free-standing (011) slab of polar orthorhombic (Pca21) HfO2 with 8 cation layers, polar axis [001], 37 Å² surface cell with 1 × (N substituted for O on the P+ surface, H⁺ adsorbed on the P− surface) by r2SCAN+rVV10 (remark: not checked against measurements; rough, as the bare film leaves this phase) -> reaction energy per pair of surface charges added to the bare film, consuming NH3 and releasing H2O (negative = favorable) 1.952 eV
free-standing (011) slab of polar orthorhombic (Pca21) ZrO2 with 8 cation layers, polar axis [001], adsorbed species: OH⁻ (positive face) and H⁺ (negative face), 1 each per 38 Å² by PBEsol on r2SCAN+rVV10 geometries (remark: not checked against measurements; rough, as the bare film leaves this phase) -> reaction energy relative to the bare film per pair of charges added to the surfaces, with uptake of H2O (negative if favorable) -0.648 eV